DFT results

Crystal, Symmetry, Case, Method, Result
Ga3AlP2Sb2, Pmm2, "Hg substituting for Ga (site 2 of 3), 16.7% Hg", HSE06, calculated highest occupied to lowest unoccupied eigenvalue gap 0.000 eV
CaMoO6Sr2, P2_1/c, "Ag on the Ca site, 1 in 4", HSE06, calculated highest occupied to lowest unoccupied eigenvalue gap 1.263 eV; net spin magnetic moment per cell 1 μ_B; largest local magnetic moment (spin contribution) 0.500 μ_B